First-principles data

With r2SCAN with spin–orbit coupling, we obtain for holes in PtAs2 (space group Pa-3) (remark: The undoped crystal's own electrons and holes change the coefficient by 10 μV/K or more up to 10¹⁹ per cm³ at 600 K and up to 10¹⁹ at 900 K, and the second set's often at heavier doping and lower temperature too. Those values hang on the gap, and on giving electrons and holes the same relaxation time. r2SCAN usually makes a gap too narrow. HSE06 gives these bands a gap of 0.64 eV) an absolute Seebeck coefficient S(T = 300 K) at doping level N = 1e+18 cm⁻³ of 525 uV/K, an absolute Seebeck coefficient S(T = 300 K) at doping level N = 1e+19 cm⁻³ of 329 uV/K, an absolute Seebeck coefficient S(T = 300 K) at doping level N = 1e+20 cm⁻³ of 149 uV/K and an absolute Seebeck coefficient S(T = 300 K) at doping level N = 1e+21 cm⁻³ of 47 uV/K. With HSE06, we obtain for electron carriers in Ga7Se10 (space group R32) a maximum PF/τ at room temperature of 12 ×10¹⁰ W/(m K² s), a maximum PF/τ at 600 K of 17 ×10¹⁰ W/(m K² s) and a maximum PF/τ at 900 K of 21 ×10¹⁰ W/(m K² s). Calculations on Mg3WN3 (space group Cmcm) with r2SCAN with spin–orbit coupling (remark: The undoped crystal's own electrons and holes change the coefficient by 10 μV/K or more up to 10²⁰ per cm³ at 300 K, up to 10²⁰ at 600 K and up to 10²¹ at 900 K, and the second set's often at heavier doping and lower temperature too. Those values, of which some even have their sign reversed, hang on the overlap, and on giving electrons and holes the same relaxation time. r2SCAN can close a real gap) yield an intrinsic electrical conductivity in the c direction divided by the relaxation time at room temperature of 310 ×10¹⁸ per Ω m s, an intrinsic electrical conductivity in the c direction divided by the relaxation time at 600 K of 320 ×10¹⁸ per Ω m s and an intrinsic electrical conductivity in the c direction divided by the relaxation time at 900 K of 320 ×10¹⁸ per Ω m s. Calculations on holes in LiYW2O8 (space group P2/c) with r2SCAN with spin–orbit coupling yield an absolute Seebeck coefficient S(T = 600 K) at doping level N = 1e+18 cm⁻³ of 763 uV/K, an absolute Seebeck coefficient S(T = 600 K) at doping level N = 1e+19 cm⁻³ of 565 uV/K, an absolute Seebeck coefficient S(T = 600 K) at doping level N = 1e+20 cm⁻³ of 368 uV/K and an absolute Seebeck coefficient S(T = 600 K) at doping level N = 1e+21 cm⁻³ of 180 uV/K. Calculations on SbO2F (space group C2/c) (300 K) with r²SCAN yield a κ_ph ∥ a of 18 W/mK, a κ_L,b of 17 W/mK and a c-axis phonon thermal conductivity k_ph of 27 W/mK. Calculations on Y2O2(SO4) (space group C2/c) with r²SCAN yield a phonon free energy at 50 K of 83 meV atom⁻¹, a phonon free energy at 100 K of 81 meV atom⁻¹, a phonon free energy at 200 K of 73 meV atom⁻¹, a phonon free energy at 298 K of 58 meV atom⁻¹, a phonon free energy at 600 K of -21 meV atom⁻¹ and a phonon free energy at 1000 K of -178 meV atom⁻¹. With r²SCAN, we obtain for KSrVO4 (space group Pnma) (remark: has imaginary modes) an ε_∞ of 3.17, a refractive index of 1.78, a linear birefringence of 0.020, a below-gap reflectance of 0.079, an electronic polarisability of 10.8 Å³ per formula unit and a max. polar LO freq. of 932 1/cm. With r²SCAN, we obtain for CuPtF6 (space group Cc) (600 K) a frequency at 50% cumulative lattice thermal conductivity for 100 nm grains of 58 1/cm and a frequency at 90% cumulative lattice thermal conductivity for 100 nm grains of 175 1/cm.